* a-HfO2 with a crystalline TaZrC2 overlayer, with 7 interfacial O atoms per nm²: DFT-r2SCAN (remark: a learned potential made the glass; this method failed its lab check) metal gate effective work function 3.800 eV
* Pnnm FeSe2(101)/P63/mmc InGaO3(11-20) interface: r2SCAN+rVV10 separation work 0.82 J m-2, shortest distance across the interface 2.33 Å, dipole-induced potential shift at the interface -0.18 eV
* SiGe(110)/Pt3Ga interface: r2SCAN with HSE06 band edges (remark: this method failed its lab check) electron Schottky barrier 0.86 eV, hole Schottky barrier 0.17 eV
* Tl(0001) in contact with Pt2Si(112): r2SCAN+rVV10 ideal work of separation (W_sep) 1.71 J m-2, min(W_sep, 2γ_metal) 0.94 J m-2, contact angle 0 deg, vertical distance across the interface 2.29 Å
* crystalline Ti3Al on amorphous HfO2 with 4.5 O/nm² between them: r2SCAN with HSE06 band edges (remark: a learned potential made the glass; doubtful) hole Schottky barrier 4.253 eV
* P63/mcm Zr5Ge3(0001)/P63/mmc WS2(0001) interface: r2SCAN+rVV10 shortest distance across the interface 2.66 Å, dipole-induced potential shift at the interface -1.30 eV
* Ta2Si on SiGe(001): DFT-r2SCAN interface energy E_int 1.36 J m-2
* Sn(100) in contact with BaO-terminated BaZrO3(001): r2SCAN+rVV10 (remark: this method failed a lab check: a work of adhesion's change between two substrates) ideal work of separation (W_sep) 0.64 J m-2, min(W_sep, 2γ_metal) 0.64 J m-2, contact angle 85 deg
* R-3m Sr3P2O8(0001) on R-3 In6WO12(0001): r2SCAN+rVV10 separation work 0.67 J m-2, shortest distance across the interface 2.32 Å, dipole-induced potential shift at the interface -2.26 eV
* P21/c Pd7Se2(001)/R-3m Bi(0001) interface: r2SCAN+rVV10 separation work 1.53 J m-2, shortest distance across the interface 2.70 Å, contact potential difference (CPD) 0.85 eV
* In(101) in contact with B-terminated VB2(0001): r2SCAN+rVV10 ideal work of separation (W_sep) 1.75 J m-2, min(W_sep, 2γ_metal) 1.03 J m-2, contact angle 0 deg, vertical distance across the interface 2.38 Å
* Pm-3m SrTiO3(100)/I4/m Ba2CaWO6(110) interface: r2SCAN+rVV10 separation work 1.44 J m-2, shortest distance across the interface 2.00 Å, dipole-induced potential shift at the interface 1.21 eV